Simulation summary

Pb2HfTiO6 (Fm-3m, no. 225), +2.25% biaxial strain in the (001) plane by SevenNet-l3i5 (machine-learned potential) => energy relative to the unstrained cell 12.59 meV/atom, mean in-plane stress, positive in tension 6.413 GPa
Sr2ZrTiO6 (I4/m, no. 87), +1.5% biaxial strain in the (110) plane by PET-OMat-S (machine-learned potential) => energy relative to the unstrained cell 6.056 meV/atom, mean in-plane stress, positive in tension 4.779 GPa
Mg4Zn3O7 (R-3m), -1.5% uniaxial strain along [1-100] by SevenNet-0 (machine-learned potential) => energy relative to the unstrained cell 1.418 meV/atom, uniaxial stress, positive in tension -3.097 GPa
GeSiN2O (Cm, no. 8), -1% biaxial strain in the (001) plane by MACE-MPA-0 (machine-learned potential) => energy relative to the unstrained cell 2.370 meV/atom, mean in-plane stress, positive in tension -2.893 GPa
ordered Hg0.5Zn0.5Te (P-4m2, no. 115), -2.25% uniaxial strain along [110] by GGA-PBEsol => energy relative to the unstrained cell 1.487 meV/atom, uniaxial stress, positive in tension -0.647 GPa
YSc5N6 (Pmmm), -0.8% biaxial strain in the (001) plane by PET-MAD-S 1.6 (machine-learned potential) => energy relative to the unstrained cell 2.105 meV/atom, mean in-plane stress, positive in tension -3.615 GPa
alpha-CdSO4 (Pmn21), +1% biaxial strain in the (100) plane by GGA-PBE => energy relative to the unstrained cell 0.153 meV/atom, mean in-plane stress, positive in tension 0.535 GPa
GaP (R-3m), +2% biaxial strain in the (11-20) plane by PET-OMAD-S (machine-learned potential) => energy relative to the unstrained cell 7.979 meV/atom, mean in-plane stress, positive in tension 3.083 GPa
ordered In0.25Ga0.75P (R3m, no. 160), -1.5% biaxial strain in the (0001) plane by PET-OMAD-S (machine-learned potential) => energy relative to the unstrained cell 4.866 meV/atom, mean in-plane stress, positive in tension -2.489 GPa
In2Ga2P3As (R3m), +3% biaxial strain in the (0001) plane by RPBE => energy relative to the unstrained cell 16.61 meV/atom, mean in-plane stress, positive in tension 3.310 GPa
ordered Ga0.5Al0.5As (P3m1, no. 156), +2.4% biaxial strain in the (0001) plane by r²SCAN => energy relative to the unstrained cell 13.58 meV/atom, mean in-plane stress, positive in tension 3.872 GPa
ordered Si3.5Ge1.5C2 (Imm2, no. 44), -3.6% biaxial strain in the (001) plane by DFT-LDA (remark: doubtful) => energy relative to the unstrained cell 28.22 meV/atom
ordered Ge0.75Sn0.25 (P-3m1, no. 164), -1.6% biaxial strain in the (0001) plane by SevenNet-l3i5 (machine-learned potential) => energy relative to the unstrained cell 3.621 meV/atom, mean in-plane stress, positive in tension -1.369 GPa
NaAgO2 (C2/m), +3% shear strain between [010] and [100] by vdW-DF-C09 => energy relative to the unstrained cell 0.842 meV/atom, shear stress 0.688 GPa
SrIn2Ag (P4/mmm, no. 123), +3% uniaxial strain along [100] by PET-OMat-S (machine-learned potential) => energy relative to the unstrained cell 2.009 meV/atom, uniaxial stress, positive in tension 0.761 GPa
SnO (Pmn21, no. 31), +5.4% shear strain between [001] and [100] by rev-vdW-DF2 => energy relative to the unstrained cell 3.987 meV/atom, shear stress 1.158 GPa